Simulation summary

compound; space group; system; theory; result
LiAgCO3; P2_1/c; 83% unlike-species pairs, P21 ordering; PBEsol; "density 4.109 g/cm³; mean distance to the nearest neighbour 1.542 Å; lattice constant a 5.277 Å; lattice constant b 9.137 Å; lattice constant c 6.960 Å; β of the conventional cell 122.6 °"
Na2HfMoO6; R3; -; PBEsol; "density 5.774 g/cm³; mean distance to the nearest neighbour 2.020 Å; lattice constant a 5.514 Å; lattice constant c 13.64 Å; mean distance from the Hf site to its 3 nearest neighbours 2.032 Å"
SbVS4; P-6m2; -; PBE+D3(BJ); "density 4.327 g/cm³; mean distance to the nearest neighbour 2.504 Å; lattice constant a 3.343 Å; lattice constant c 11.93 Å; mean distance from the S site to its 3 nearest neighbours 2.504 Å"
WSnS3Se; P3m1; -; PBE+D3(BJ); "density 6.565 g/cm³; mean distance to the nearest neighbour 2.524 Å; lattice constant a 3.398 Å; lattice constant c 12.08 Å; mean distance from the Sn site to its 6 nearest neighbours 2.557 Å"